Computed values

formula  space group  theory  remark  result
cubic ZnMn₄Ta  F4̄3m, cubic  r²SCAN  -  average manganese spin moment with its induced spin polarisation included 2.12 Bohr magnetons
orthorhombic CrTlLi₂F₈  Cmmm, orthorhombic  r2SCAN+U  -  average chromium spin moment with its induced spin polarisation included 3 Bohr magnetons
monoclinic Ru₂Gd₅O₁₂  C2/m, monoclinic  r²SCAN  -  average ruthenium spin moment with its induced spin polarisation included 2.5 Bohr magnetons
orthorhombic RhF₄  Fdd2, orthorhombic  r²SCAN  -  average rhodium spin moment with its induced spin polarisation included 1 Bohr magnetons
orthorhombic NiCu₃O₆  Cmmm, orthorhombic  r²SCAN  -  average nickel spin moment with its induced spin polarisation included 1.16 Bohr magnetons
monoclinic MnGe₂F₆  C2/c, monoclinic  r2SCAN+U  -  average manganese spin moment with its induced spin polarisation included 5 Bohr magnetons
orthorhombic Au₂FeZr₅  Pbam, orthorhombic  r²SCAN  -  average iron spin moment with its induced spin polarisation included 0.26 Bohr magnetons
Mg3VO4  Cmmm  r²SCAN  -  average vanadium spin moment with its induced spin polarisation included 2.87 Bohr magnetons
triclinic TaMgF₆  P1̄, triclinic  r²SCAN  -  average tantalum spin moment with its induced spin polarisation included 1 Bohr magnetons
triclinic VSb₄O₁₂  P1, triclinic  r2SCAN+U  -  average vanadium spin moment with its induced spin polarisation included 1 Bohr magnetons
Cs2NaCrH6  P-3m1  r²SCAN  -  average chromium spin moment with its induced spin polarisation included 3 Bohr magnetons
cubic Cr₂MoV  Fm3̄m, cubic  r²SCAN  -  average vanadium spin moment with its induced spin polarisation included 1.09 Bohr magnetons; average chromium spin moment with its induced spin polarisation included 0.89 Bohr magnetons
monoclinic Y₂GeRuO₈  C2, monoclinic  r²SCAN  -  average ruthenium spin moment with its induced spin polarisation included 2 Bohr magnetons
orthorhombic FeNbTa  Ima2, orthorhombic  r²SCAN  -  average iron spin moment with its induced spin polarisation included 1.3 Bohr magnetons
GdPSeS3  P21/m  r2SCAN+rVV10  Some of its fitted couplings may be false, so none of these values can be relied on  average gadolinium spin moment with its induced spin polarisation included 7 Bohr magnetons
rhombohedral HfMnCl₆  R3̄, rhombohedral  r2SCAN+U+rVV10  -  average manganese spin moment with its induced spin polarisation included 5 Bohr magnetons
monoclinic VK₂Br₆  C2/m, monoclinic  r2SCAN+U+rVV10  -  average vanadium spin moment with its induced spin polarisation included 1 Bohr magnetons
trigonal PdCoTeO₆  P3̄1c, trigonal  r2SCAN+U  -  average cobalt spin moment with its induced spin polarisation included 3 Bohr magnetons
monoclinic FeP₃O₁₁  C2/c, monoclinic  r2SCAN+U  -  average iron spin moment with its induced spin polarisation included 5 Bohr magnetons
trigonal V₂Cr₄O₉  P3̄c1, trigonal  r²SCAN  -  average vanadium spin moment with its induced spin polarisation included 1.82 Bohr magnetons
triclinic AgMnP₂O₈  P1̄, triclinic  r2SCAN+U  Some of its fitted couplings may be false, so none of these values can be relied on  average manganese spin moment with its induced spin polarisation included 2 Bohr magnetons
V4Mn3Fe  Pmmm  r²SCAN  may be wrong, to judge by measurements  average iron spin moment with its induced spin polarisation included 2.43 Bohr magnetons
orthorhombic Al₃VNb₁₂  Pmmm, orthorhombic  r²SCAN  -  average vanadium spin moment with its induced spin polarisation included 0.87 Bohr magnetons
rhombohedral MnHgBr₄  R3̄m, rhombohedral  r2SCAN+U+rVV10  -  average manganese spin moment with its induced spin polarisation included 5 Bohr magnetons
CsRb2CdF6  P-1  r²SCAN  -  average cadmium spin moment with its induced spin polarisation included 0.32 Bohr magnetons
monoclinic MgFeO₅P  Cc, monoclinic  r2SCAN+U  -  average iron spin moment with its induced spin polarisation included 5 Bohr magnetons
monoclinic VCsHP₃O₁₀  C2/c, monoclinic  r2SCAN+U  -  average vanadium spin moment with its induced spin polarisation included 2 Bohr magnetons
tetragonal InTiZrSc  P4/nmm, tetragonal  r²SCAN  -  average titanium spin moment with its induced spin polarisation included 0.90 Bohr magnetons
tetragonal ZnNbTi₆  P4/mmm, tetragonal  r²SCAN  -  average niobium spin moment with its induced spin polarisation included 0.64 Bohr magnetons
tetragonal Ti₂Sc₂GeSi  P4mm, tetragonal  r²SCAN  -  average titanium spin moment with its induced spin polarisation included 0.70 Bohr magnetons
cubic Pd₃EuB  Pm3̄m, cubic  r2SCAN+U  -  average europium spin moment with its induced spin polarisation included 7.2 Bohr magnetons
FeCo4Al5  P4/mmm  r²SCAN  With all its spins parallel, the crystal lies 19 meV per spin above this order in r2SCAN, which is far more than in the model. So its spins don't follow the model, and none of these values can be relied on  average iron spin moment with its induced spin polarisation included 2.08 Bohr magnetons